crystal; system; theory; remark; 0 K bond dissociation energy [eV]
TiF2Cl + F channel of gas-phase TiF3Cl dissociation; -; PBE0-D3(BJ)//ωB97X-D3(BJ); not checked against measurements; 5.47
gas-phase dissociation AlMe3(CO) → AlMe2(CO) + CH3; -; B2GP-PLYP-D3(BJ)//ωB97X-D3(BJ); not checked against measurements; 2.99
the gas-phase dissociation ZnMe2(OMe2) → ZnMe2 + Me2O; -; B2GP-PLYP-D3(BJ)//ωB97X-D3(BJ); not checked against measurements; 0.25
gas-phase dissociation ZrMe4 → ZrMe3 + CH3; -; B2GP-PLYP-D3(BJ)//ωB97X-D3(BJ); not checked against measurements; 3.19
gas-phase dissociation HCOOMe → CH2OCHO + H; parent molecule: methyl formate; ωB97M-V//ωB97X-D3(BJ); not checked against measurements; 4.19
gas-phase dissociation Ti(NEtMe) → Ti + NEtMe; -; r2SCAN-D4//ωB97X-D3(BJ); "not checked against measurements; a ground state's spin is unsure"; 3.46
gas-phase dissociation Ti(NH2)2(NMe2) → Ti(NH2)2 + NMe2; -; ωB97M-V//ωB97X-D3(BJ); not checked against measurements; 3.54
the gas-phase dissociation GeMe3Et → GeMe3 + C2H5; -; PBE0-D3(BJ)//ωB97X-D3(BJ); not checked against measurements; 3.15
gas-phase dissociation Zn(OH)(iPr-amd) → Zn(OH) + iPr-amd; iPr-amd: N,N'-diisopropylacetamidinato; ωB97M-V//ωB97X-D3(BJ); not checked against measurements; 3.73
Ga(AsH3) + H channel of gas-phase GaH(AsH3) dissociation; -; ωB97M-V//ωB97X-D3(BJ); not checked against measurements; 2.86
the gas-phase dissociation AlMe(vinyl) → AlMe + C2H3; -; PBE0-D3(BJ)//ωB97X-D3(BJ); not checked against measurements; 2.31
Ru(PF3) + H channel of gas-phase RuH(PF3) dissociation; -; PBE0-D3(BJ)//ωB97X-D3(BJ); not checked against measurements; 2.73
gas-phase dissociation Al(O)Me → AlO + CH3; -; ωB97M-V//ωB97X-D3(BJ); not checked against measurements; 3.15
the gas-phase dissociation SnOCl → SnO + Cl; -; PBE0-D3(BJ)//ωB97X-D3(BJ); not checked against measurements; 2.10
gas-phase dissociation LaMe2(OH) → LaMe(OH) + CH3; -; r2SCAN-D4//ωB97X-D3(BJ); not checked against measurements; 2.38
the gas-phase dissociation [CuBr]2 → CuBr + CuBr; -; PBE0-D3(BJ)//ωB97X-D3(BJ); not checked against measurements; 2.29